Computed values

Formula & System & Functional & Remark & Anisotropic ¹⁹³Ir hyperfine constant b (A∥ = a + 2b) [MHz] \\
\hline
gallium nitride (GaN) & iridium-for-gallium substitution, charge +1, spin 1/2, about Cs symmetry, nucleus: Ir with 4 N at 1.97 to 2.00 Å, part of the defect and with the most spin & PBEsol on HSE06 geometries & transition-metal guests' couplings missed their lab check; the orbital term is left out, and may be large; the isotropic part lacks core polarization & 23.3 \\